According to PBEsol, Y2LuAlO6 (space group R-3) (+2% biaxial strain in the (10-10) plane, other dimensions held) (remark: without LO-TO splitting) has a top zone-centre optical mode of 641 cm^-1.